Calculated properties

When a tantalum interstitial in 4H-silicon carbide in No. 186 (4H polytype, charge 0, spin 1/2, about C3v symmetry, nucleus: C with 4 Si at 1.86 to 1.88 Å, 3.72 Å from the atom with the most spin, mean of 3 alike) is calculated with PBEsol on HSE06 geometries, the A_iso(¹³C) is 10.3 MHz, the dipolar part of the ¹³C hyperfine interaction, (A∥ − A_iso)/2 is 0.54 MHz and the spin-up minus spin-down electron count in the atom's Voronoi cell is 0.006 electrons.

We ran HSE06 on a ruthenium substitutional on hafnium in monoclinic hafnium dioxide in No. 14 (charge +2, spin 1, about C1 symmetry, nucleus: O with 1 Ru at 1.85 Å and 2 Hf at 2.25 to 2.26 Å, 1.85 Å from the atom with the most spin) and found that its smallest-magnitude principal value of the ¹⁷O hyperfine tensor is -4.14 MHz, its ¹⁷O principal hyperfine coupling constant (middle by magnitude) is 6.88 MHz, its largest-magnitude principal value of the ¹⁷O hyperfine tensor is -34.1 MHz and its core-polarization contribution to the ¹⁷O isotropic hyperfine coupling constant is 12.9 MHz.

We ran r²SCAN on a gold interstitial in beta-silicon nitride in No. 176 (total magnetic moment 1 μB for q = -2 and 0 μB for q = -3) (remark: one charge is never the lowest (negative U); such energies were too low in their lab check) and found that its vertical photoionization energy for electron emission from charge state -3 is 1.57 eV and its vertical emission energy for radiative hole capture at charge state -3 is 3.42 eV.

When the reaction O-H* + Ru(cymene)(chd) → O-Ru(chd)(cymene·H)* (Ru(cymene)(chd) = (1,3-cyclohexadiene)(p-cymene)ruthenium) on a-SiO2 (4.1 OH/nm²) (1.45 nm² of surface per supercell) is calculated with optB88-vdW//r2SCAN+rVV10 (remark: not checked against measurements; one patch of a glass that a learned potential made; the reference surface relaxed to a lower form; the slab has a lower form), the ΔE, separated reactants → adsorbed products, annealed surface is -1.27 eV.

We ran r2SCAN+rVV10 on one Al atom on free-standing monolayer 1H-MoS2 with one S vacancy in the top face, under 4% biaxial tensile strain (transition state for permeation through the layer) and found that its sheet distortion energy (E_dist) is 4.47 eV.

When TiI3 on the N/Ti-terminated (100) surface of TiN is calculated with detailed balance with unit sticking on rev-vdW-DF2 (remark: this method missed its lab check on binding energies), the log10(kd/s⁻¹) for desorption at 200 °C is -18.7, the log10(kd/s⁻¹) for desorption at 300 °C is -12.3 and the log10(kd/s⁻¹) for desorption at 400 °C is -7.9.

When gaseous MnO2 (name: manganese dioxide) is calculated with ωB97X-D3(BJ), the ZPE correction is 0.142 eV.

When the reaction Al* + CO(g) → Al(CO)* at a top Al atom (originally bonded to 2 O and 2 F) on a-Al2O3 surface, F surface density 7.2 nm⁻² (periodic surface cell, 1.11 nm² in area) is calculated with rev-vdW-DF2//r2SCAN+rVV10 (remark: not checked against measurements; a state may be metastable; one patch of a glass that a learned potential made; the surface is metastable, as it has a lower form), the energy of reaction for ligand uptake is -0.16 eV.

We ran r2SCAN+rVV10 on Ru(0001)-supported Mn2 cluster (energetically preferred flat adsorption geometry) and found that its minimum Mn–Mn distance within the cluster is 2.94 Å, its d_min(Ru_surf) is 2.51 Å, its Bader net charge on the supported cluster (positive = electron-deficient) is 1.04 e, its cluster-projected net spin moment, Hirshfeld scheme is 0.0 μ_B and its binding energy of the cluster to the surface, relative to the free cluster in the same frozen geometry (positive if bound) is 6.90 eV.

When a free-standing (101) film of 8 cation layers cut from polar orthorhombic (Pca21) ZrO2 (polar axis c, with 1 HCl taken up on each face per 37 Å² cell, faces named by its polarization as cut) is calculated with r2SCAN+rVV10 (remark: not checked against measurements; the film left that phase as it relaxed, and what it became depends on the search), the relaxation of the metal-layer spacing d_1,2 compared with the bulk crystal (first layer on the positive side of the polarization) is -19.3 %, the relaxation of the metal-layer spacing d_2,3 compared with the bulk crystal (first layer on the positive side of the polarization) is 16.0 %, the relaxation of the metal-layer spacing d_3,4 compared with the bulk crystal (first layer on the positive side of the polarization) is -14.2 %, the relaxation of the metal-layer spacing d_4,5 compared with the bulk crystal (first layer on the positive side of the polarization) is 12.8 %, the relaxation of the metal-layer spacing d_5,6 compared with the bulk crystal (first layer on the positive side of the polarization) is -12.7 % and the relaxation of the metal-layer spacing d_6,7 compared with the bulk crystal (first layer on the positive side of the polarization) is 13.5 %.

When N-segregated Rh(111)/Ti(0001) coincidence interface (lowest-energy site, 1 solute per 1.00 nm², 16:13 coincidence of surface cells, 13.9° rotation, Ti strained 1.6% and 1.6%) is calculated with r²SCAN (remark: an idealized interface, with no sites tried inside the Ti; a lower, rearranged form isn't counted), the shortest N-Ti distance from the solute is 1.88 Å and the V_Vor(N solute) is 10.8 Å^3.

When the gas-phase reaction Ba(iPr-amd)2 + H2O → Ba(OH)(iPr-amd) + HiPr-amd (iPr-amd: N,N'-diisopropylacetamidinato) is calculated with ωB97M-V//PBE0-D3(BJ) (remark: not checked against measurements; the saddle lies below the separated products; the reactants first form a complex; the barrier from the reactants' complex may be much higher), the single-step enthalpy barrier at 298 K from separated reactants is -70.9 kJ/mol, the Gibbs free energy of activation at 298 K and 1 bar (one step, relative to separated reactants) is -28 kJ/mol, the Gibbs free energy of activation at 500 K and 1 bar (one step, relative to separated reactants) is 2 kJ/mol and the Gibbs free energy of activation at 700 K and 1 bar (one step, relative to separated reactants) is 32 kJ/mol.

When CH2C(O)CHC(CH2)O* dissociation to CH2C(O)CHC(CH)O* + H* on O/Rh(111) with 6.0 O atoms/nm² (slab area 1.01 × 10⁻¹⁴ cm² per cell) is calculated with harmonic transition-state theory on optB88-vdW//rev-vdW-DF2 (remark: the same calculation in rev-vdW-DF2 missed its lab check on clean surfaces' barriers), the decadic logarithm of the forward rate coefficient in s⁻¹ at 200 °C is 0.4, the decadic logarithm of the forward rate coefficient in s⁻¹ at 300 °C is 2.8, the decadic logarithm of the forward rate coefficient in s⁻¹ at 400 °C is 4.4 and the 300 °C reverse rate constant per site at unit coverages, log10(k/s⁻¹) is 10.4.

When gaseous InMe(NMe2)2 (name: bis(dimethylamido)(methyl)indium) is calculated with ωB97M-V without VV10//ωB97X-D3(BJ), the permanent electric dipole moment is 0.64 D.

We ran r2SCAN+rVV10 on Pt(111)-supported Rh5 cluster (no chemical reaction with the support) (remark: this method missed its lab check; includes a change of the slab's own moment) and found that its energy of the heaped or upright form less the flat-lying form is 0.87 eV.

We ran r²SCAN on a pair of substitutional zinc (replacing copper) and interstitial nitrogen atoms in copper (Cu) in No. 225 (108-atom host supercell) and found that its d(Zn–N) in the lowest-energy structure found is 4.02 Å.

We ran rev-vdW-DF2 on r2SCAN+rVV10 geometries on the reaction Si-N + HF → Si-F + H-N of one molecule with one Si-N bond in Si-rich a-SiN:H with 13 at.% H (Si52N56H16 model) (cleavage of one typical 1.71 Å bond between the attacked Si (bonded to 1 H, 3 N) and N (bonded to 3 Si, at 115° and 118° to the cleaved bond)) (remark: the same calculation in r2SCAN+rVV10 missed its lab check on reaction energies; the glass is a bond-switching model; the attacked bond doesn't fully break) and found that its overall reaction energy from the free gas molecule and guest-free glass to the product (negative if downhill) is 0.85 eV.

When an In atom (bonded to 5 O; 3.17 Å from the defect) at interstitial H (charge +1; as a hydroxyl; nearest metals Ga at 2.3 Å, Zn at 2.5 Å, In at 2.7 Å, Ga at 2.7 Å and Zn at 2.8 Å) in amorphous mixed oxide of indium, gallium and zinc in the atomic proportions 2:1:1 is calculated with r²SCAN (remark: not checked against measurements; a learned potential made the glass; without the cell's charged background, about 0.2 eV higher per unit of positive charge; with the core hole its sign may differ), the initial-state In 1s core-level binding energy shift relative to the In average in the defect-free film is 0.41 eV and the defect-induced initial-state shift in the In 1s binding energy of the same atom is 0.08 eV.

When the reaction HfCp(NMe2)3 → C11H22HfN3* + H* (by C-H scission; HfCp(NMe2)3 = (cyclopentadienyl)tris(dimethylamido)hafnium) at a full inhibitor layer of benzenethiol (bound by PhSH → C6H5* + S* + ½ H2; 2.0 per nm²) on clean (110) surface of tungsten (1.48 nm² of surface per supercell) is calculated with r2SCAN+rVV10 (remark: not checked against measurements), the energy of the transition state with respect to the separated reactants is -0.38 eV, the activation energy Ea referenced to the adsorbed state is 0.67 eV and the change in transition-state energy due to the inhibitor (inhibited − uninhibited, most favorable site on each) is 2.83 eV.

We ran harmonic transition-state theory on r2SCAN+rVV10//rev-vdW-DF2 on the formation of MoO(NH)Cl2* and HCl* from MoO(HCl)(NH)Cl2* on the Mo/N-terminated (001) facet of β-phase Mo2N (remark: the same calculation in rev-vdW-DF2 missed its lab check on barriers; a lower minimum than the products' lies just after the saddle; only an estimate, as no saddle converged) and found that its 300 °C reverse rate constant per site at unit coverages, log10(k/s⁻¹) is 9.4.

We ran ωB97M-V//ωB97X-D3(BJ) on the gas-phase dissociative ionization e⁻ + BOF → BF⁺ + O + 2 e⁻ (remark: not checked against measurements) and found that its thermochemical reaction threshold ΔE(0 K) is 18.44 eV.

When rutile TiO2 with 1 Ti replaced by Te in a supercell of 16 formula units (stress-free, space group Fmm2, the ideal rutile cell's axes a ≤ b) is calculated with PBEsol on r2SCAN+rVV10 geometries (remark: this method missed its lab check; its symmetry isn't settled), the ε∞ along a is 7.76, the ε∞ (E ∥ b) is 7.76 and the ε^∞_cc is 9.38.

We ran optB88-vdW//rev-vdW-DF2 on the reaction Ni(iPr-amd)* + H* → Ni* + HiPr-amd* on Al/Ni-terminated NiAl(110) (HiPr-amd: N,N'-diisopropylacetamidine, iPr-amd: N,N'-diisopropylacetamidinate) (remark: the same calculation in rev-vdW-DF2 missed its lab check; the saddle is only one stage's, and another may be higher; a much lower path may exist; DFT didn't follow the whole path) and found that its activation barrier with respect to the separately adsorbed reactants is 1.46 eV.

When an In atom (bonded to 6 O; 3.15 Å from the defect) at interstitial H (charge -1; as a hydroxyl; nearest metals Ga at 2.4 Å, Ga at 2.4 Å, Zn at 2.5 Å, In at 3.1 Å and In at 3.2 Å) in amorphous phase of InGaZnO4 (3 K/ps quench) is calculated with LAK on r2SCAN geometries (remark: such values missed their lab check, which had only other elements; a learned potential made the glass; metals trap two of the electrons, and in HSE06 such forms are almost never as stable as charge +1; includes a lasting rearrangement of the glass), the ¹¹⁵In NMR quadrupolar coupling parameter C_Q is 258 MHz.

When the transition state for diffusion of F into the Si-terminated C54-TiSi2(111) surface (axes a < b < c, the most weakly bound atom of an adsorbed layer of 10.3 F atoms/nm² (7 per cell), with the others left on the surface, between its most stable site on the surface and that up to 2.15 Å deep) is calculated with rev-vdW-DF2 (remark: the clean surface is partly reconstructed; the layer reconstructs the surface, and other reconstructions may be lower; a whole plane shifted sideways, so it may depend on the slab's size; the saddle leads to a state with a displaced host atom), the maximal host-lattice displacement u_max produced jointly by all F atoms in the cell is 2.90 Å and the total strain energy of the substrate in the simulation cell, arising from all its F atoms is 5.72 eV.

When CH3CC* → CH2CC* + H* on the Si-terminated CoSi2(111) surface is calculated with RPBE//rev-vdW-DF2, the activation energy (Ea) relative to the adsorbed reactant state is 1.59 eV.

We ran r2SCAN+rVV10 on r2SCAN geometries on interstitial Rb in organosilicate glass (SiCOH) with a CH3/Si ratio of 2/3 (q = +1, EF = Eg/2 above the VBM, average of the lowest-energy sites of all cells) (remark: not checked against measurements; the glass is a bond-switching model) and found that its incorporation energy with respect to bulk Rb is -2.32 eV and its dissolution energy with respect to a free Rb atom is -3.14 eV.

When the gas-phase dissociative electron attachment e⁻ + CrOCl → CrO + Cl⁻ is calculated with B2GP-PLYP-D3(BJ)//ωB97X-D3(BJ) (remark: not checked against measurements; spin-contaminated), the thermochemical reaction threshold ΔE(0 K) is 0.93 eV.

We ran PBEsol + Boltzmann transport with a constant relaxation time on Zr2Al4C5 in R-3m (r2SCAN structure) (remark: the same calculation in r2SCAN missed its lab check on Hall coefficients for a constant mean free path; so anisotropic that a polycrystal's value can lie far from the mean) and found that its 295 K ordinary Hall coeff. (low field, B along a, − for electrons, + for holes) is 7.34 ×10⁻¹⁰ m³/C, its ordinary Hall resistivity per unit field ρH/B at 295 K for weak B along c (negative for electron-like conduction) is -5.35 ×10⁻¹⁰ m³/C and its ordinary RH at 295 K (low-field limit, directional average, negative if electron-like) is 3.11 ×10⁻¹⁰ m³/C.

When a neutral S atom interacting with a neutral Xe atom in vacuum (lowest electronic state found, head-on collision, vs. center-of-mass energy) is calculated with scalar-relativistic CCSD(T) (remark: not checked against measurements), the distance of closest approach at 1000 eV is 0.587 Å.

When gaseous MoF2Cl2 (name: dichlorodifluoromolybdenum) is calculated with PBE0-D3(BJ)//ωB97X-D3(BJ) (remark: not checked against measurements), the vertical IE is 9.39 eV, the AIE is 9.06 eV, the electron affinity (vertical) is 1.47 eV, the AEA is 2.49 eV and the anion vertical electron detachment energy (VEDE) is 3.62 eV.

When an adsorbed iridium cluster of 4 atoms on single-layer MoS2 (most stable structure that is 3D or stands on the surface) is calculated with r2SCAN+rVV10, the minimum Ir–Ir distance within the cluster is 2.52 Å, the d_min(S_surf) is 2.21 Å, the Bader net charge on the supported cluster (positive = electron-deficient) is 0.37 e, the cluster-projected net spin moment, Hirshfeld scheme is 2.8 μ_B and the binding energy of the cluster to the surface, relative to the free cluster in the same frozen geometry (positive if bound) is 6.85 eV.